Computed values

Crystal  Space group  System  Functional  Remark  Result
InP  -  P–S complex (P_In–S_P), charge +1, C3v symmetry, local vibrational mode: the 4th highest of 6 found about its light atoms, mostly of atoms other than the defect's P and S, in a phonon gap  r²SCAN  its lab check passed, but had no case like this; further local modes may be missing  harmonic vibrational frequency 267 cm⁻¹
GaAs  -  W replacing Ga (W_Ga), lowest formation energy configuration for each q  DD-r²SCAN  -  diagonal component of the isotropic elastic dipole tensor, P_11 = P_22 = P_33 (charge state -1, E_F at VBM, positive for lattice expansion) 1.4 eV
amorphous Ga-Zn oxide (Ga:Zn = 1:1)  -  O atom (bonded to 1 Ga and 3 Zn; 3.88 Å from the defect) at interstitial H (charge -1; as a hydroxyl; nearest metals Zn at 2.6 Å, Ga at 2.6 Å, Zn at 2.7 Å, Zn at 2.8 Å and Ga at 2.9 Å)  r²SCAN  such values missed their lab check; a learned potential made the glass; metals trap two of the electrons  ¹⁷O quadrupolar coupling constant C_Q 2.13 MHz; electric field gradient asymmetry parameter 0.75
an α-In2Se3-type monolayer of In2Se2Te (Se-In-Te-In-Se from the bottom)  -  in a form with sixfold metals and the middle anion off-centre, on its own relaxed lattice  LDA  not checked against measurements; rough, as the gap is nearly or fully closed; the gap closes away from the polar form, so it's sensitive to the k-mesh  E − E_polar -108.67 meV per 5-atom cell
h-BN  P63/mmc, hexagonal  Be–vacancy complex (Be_B–V_B), charge -1, S = 1/2, close to C1 site symmetry, experimental lattice parameters  DD-PBE0 on HSE06 geometries  -  total spin-up minus spin-down population of the B atoms 0.03 electrons; total spin-up minus spin-down population of the Be atoms 0.00 electrons; total spin-up minus spin-down population of the N atoms 0.97 electrons
gas-phase ion-pair formation e⁻ + ZnMe2(NHMe2) → ZnMe(NHMe2)⁺ + CH3⁻ + e⁻  -  -  CCSD(T)//ωB97X-D3(BJ)  not checked against measurements  E_th (thermochemical, 0 K) 7.86 eV
otherwise clean (10-10)-oriented InN surface  -  reaction H* + H* → H2(g) (recombinative desorption) at two top atoms that face each other across a trough (In-H and N-H), periodic surface cell, 1.61 nm²  transition-state theory on RPBE//r²SCAN+rVV10  r2SCAN+rVV10 missed its lab check on barriers  log10 of the rate coefficient for crossing the barrier, in s⁻¹, at 400 °C 2.5; log10 of the rate coefficient for crossing the barrier, in s⁻¹, at 550 °C 4.4; log10 of the rate coefficient for crossing the barrier, in s⁻¹, at 700 °C 5.7
a-SiO2 with 4.1 surface OH sites per nm²  -  band of the Si-O stretch of OH bonded to Si (mixed with the bend of OH bonded to Si; the lower in wavenumber of 2 such; one mode per cell) at the reacting site after the step O-H* + Si(nPr)Cl3 → O-Si(nPr)Cl2* + HCl, supercell cross-section 1.5 nm²  GGA-PBEsol  not checked against measurements; one small patch, and a learned potential made the glass; the product may have lower forms; rough, from few k-points  total in-plane IR intensity per cell (both components added) 350 km/mol
reaction Al(CH3CH(CH2)CH3)(hfac)* → Al(CH3CH(CH2)CH3)* + hfac* on Al/Cu-terminated θ-CuAl2(101)  -  hfac: hexafluoroacetylacetonate  rev-vdW-DF2  the saddle has no imaginary mode on a rigid slab  length of the breaking Al-O bond in the transition state 3.16 Å; net charge on the adsorbate at the saddle point (Bader partitioning) -1.79 e; zero-point vibrational energy correction to the forward reaction barrier -0.04 eV
θ-TaN  P-6m2, hexagonal  vacancy-mediated Co diffusion on the Ta sublattice, path: the lowest for long-range travel within one plane  r²SCAN  not checked against measurements  migration energy 2.92 eV
zinc-blende AlAs  F-43m  vacancy of As, net spin 0 μB at charge +1 and 1 μB at charge 0  HISS  one charge is never the lowest (negative U); such values missed their lab check  photon energy of vertical emission on electron capture at charge +1, if radiative 0.20 eV; vertical optical ionization energy, electron to the conduction band, initial charge state 0 1.35 eV; vertical optical emission energy, defect to valence band, charge 0 before capture 1.02 eV; vertical photoionization energy for hole emission from charge state +1 2.17 eV
monoclinic ZrO2  P21/c, monoclinic  C–Hf complex (C_O–Hf_Zr), charge -1, spin 1/2, on the O site with 4 Zr at a mean 2.21 Å, about C1 symmetry, nucleus: O with 4 Zr at 2.14 to 2.28 Å, 2.69 Å from the atom with the most spin  r²SCAN on HSE06 geometries  this charge is never the stable one; in a test radical the isotropic part was over 25% off the all-electron value  ¹⁷O A_iso -6.61 MHz; ¹⁷O anisotropic hfi parameter (A∥ − a)/2 -4.37 MHz
elementary step AlClI* + * → AlI* + Cl* on Ni2Al3(10-11) with Al termination  -  -  harmonic transition-state theory on rev-vdW-DF2  this method missed its lab check on barriers  log10(k_f/s⁻¹) at 200 °C 9.3; log10(k_f/s⁻¹) at 300 °C 9.8; log10(k_f/s⁻¹) at 400 °C 10.2; log₁₀(k_−1/s⁻¹), reverse step, per site with θ = 1 for each reacting adsorbate, T = 300 °C 6.6
Al2O3/Ge(001)  -  Al atom (bonded to 4 O at 1.87 to 2.08 Å; 1.7 Å from the defect's centre; 5.1 Å into the amorphous Al2O3 from the interface) at an O vacancy (charge 0; 3.5 Å into the amorphous Al2O3 from the interface) in a stack  HSE06 ΔSCF  atoms' shifts narrowly missed their lab check; one small model of the interface; the frozen core made Al's shifts 12% off in test molecules  Al 2p chemical shift from the average binding energy in the bulk-like region of the amorphous Al2O3 in the absence of the defect -0.20 eV
gas-phase formation of WOClF3 and SiF(CH3)3 from WOF4 and SiCl(CH3)3 via ligand exchange  -  -  ωB97X-D3(BJ)  -  molar reaction entropy Δ_rS at T = 298 K and p = 1 bar 12.6 J/(mol K); change in zero-point energy on reaction -0.4 kJ/mol
the aqueous cleavage of the Ge-H bond of Ge(SiH3)3-H (a cluster model of SiGe) by HF2⁻ with NH4⁺  -  3 further explicit waters, etchant at 1 mol/L, its parts already together, direct path with no adduct  r²SCAN-D4/SMD//B3LYP-D4  this method missed its lab check; the change with temperature is unreliable; ωB97M-V's barriers for Ge and SiGe are far above those from measured etch rates  log10 k (Eyring, per bond, k in s⁻¹, 80 °C, 1 M preassociated etchant) -6.9
amorphous multicomponent oxide with In, Ga and Zn cations in a mole ratio of 3:1:1  -  O atom (neighbours Ga at 1.84 Å (which has 4 O), In at 2.12 Å (5 O), In at 2.13 Å (6 O), In at 2.47 Å (6 O); 2.4 Å from the defect) at an O vacancy holding one H (charge +1; as H on metal; the missing O was bonded to 3 In; nearest metals In at 2.0 Å, In at 2.1 Å, In at 2.3 Å, Zn at 2.8 Å and Ga at 3.3 Å)  r²SCAN  not checked against measurements; a learned potential made the glass; includes a lasting rearrangement of the glass; without the cell's charged background, about 0.2 eV higher per unit of positive charge; with the core hole its sign may differ  initial-state oxygen 1s core-electron binding energy minus its mean value in the film without defects 0.45 eV; ΔE_B(O 1s, initial state) with respect to the same site in the defect-free cell 0.63 eV
product complex of the gas-phase silylation Cu(iPr-amd) + SiH2Cl2 → Cu(SiHCl2) + HiPr-amd  -  singlet; HiPr-amd: N,N'-diisopropylacetamidine, iPr-amd: N,N'-diisopropylacetamidinate  ωB97X-D3(BJ)  -  copper–nitrogen distance for the bond that the reaction cleaves 1.96 Å; Cu-N Mayer bond order (bond broken by the reaction) 0.53; hydrogen–silicon distance for the bond that the reaction cleaves 5.90 Å; H-Si Mayer bond order (bond broken by the reaction) 0.00; Cu–Si separation for the bond created by the reaction 2.24 Å; Mayer bond order of the Cu–Si bond formed in the reaction 0.97
the aqueous cleavage of the Sn-O bond of Sn(OH)3-OSn(OH)3 (a cluster model of SnO2) by H3PO4  -  6 further explicit waters, etchant at 1 mol/L, a path on which the metal first binds the new group  ωB97M-V/C-PCM//B3LYP-D4  this method missed its lab check; includes the metal's uptake of water; the metal may hold too few waters; forms with a further bridge, which can be much lower, were left out  Gibbs free energy of association of the separated reactants into the reactant complex at 25 °C -121.5 kJ/mol; ΔG_TS1 relative to the sum of the isolated reactants (Sn–O bond making, T = 25 °C) -83.8 kJ/mol; Gibbs energy with respect to the infinitely separated reactants of the intermediate with the bond intact and a new group other than water coordinated to the metal at 25 °C -133.7 kJ/mol; Gibbs energy of the second transition state relative to the separated reactants, Sn–O forms and Sn–O breaks, 25 °C -72.9 kJ/mol; Gibbs free energy of the product complex relative to the separated reactants at 25 °C -102.0 kJ/mol
gaseous IrOCl4  -  name: tetrachlorooxoiridium  binary-encounter-Bethe (BEB) theory on G0W0 levels//ωB97X-D3(BJ)  not checked against measurements  maximum total ionisation cross section by electron impact 20.1 Å²; E(σ_max) for electron-impact ionization 74 eV
a Si dangling bond (backed by two Si and one O) near the interface of Al-doped HfO2/SiO2 on Si(001)  -  0.4 Å into the Si from interface 4, the lower (001) face of Si against SiO2, total charge 0, reaction: Si• + H2 → Si-H + H  r²SCAN  one path at one site in one model; the released atom ends up bonded, not free; an end point may not be fully relaxed; the path dips below its start; the reactants have a lower arrangement; the same calculation in HSE06 missed its lab check  energy of reaction (final minus initial state) -0.14 eV
H-covered Ge(001)-2×1  -  reaction GeH3SiH3(g) + H* → GeH3* + SiH4(g) (exchange with a surface group; the molecule's Ge atom gives one of its own H atoms to the leaving group, and takes the surface's) at a surface Ge atom, 2.56 nm² cell  ωB97M-V//r²SCAN+rVV10 with a CCSD(T) cluster correction  not checked against measurements  adsorption energy before reaction (negative if bound) -0.51 eV; reaction energy from separated reactants to separated products -0.46 eV; reaction energy ΔE, separated reactants → adsorbed products (before desorption) -0.76 eV; product desorption energy 0.30 eV
4H-SiC  P63mc  S on C's site next to a vacancy of Si, 4H polytype, charge -1, spin 1/2, on the hexagonal site of C and the quasi-cubic site of Si, about C1 symmetry, nucleus: S with 3 Si at 2.16 to 2.18 Å, part of the defect, 3.02 Å from the atom with the most spin  DD-PBE0 on HSE06 geometries  the isotropic part lacks core polarization  isotropic ³³S hyperfine constant 5.62 MHz; b(³³S) [A∥ = a + 2b] 1.63 MHz
interstitial-type H defect near the interface of an orthorhombic Hf0.5Zr0.5O2(100) layer on non-crystalline Al2O3  -  1.4 Å from interface 1 in a-Al2O3, bonded to 1 O for q = +1 and to 1 Hf + 1 Zr for q = -1  HSE06  one site in one model; its depth differs with its charge  net spin magnetic moment in charge state +1 0.00 Bohr magnetons; nearest-neighbor distance of the H atom, to O, charge state +1 0.988 Å; intrinsic atomic orbital charge, H atom, q = +1 0.39 e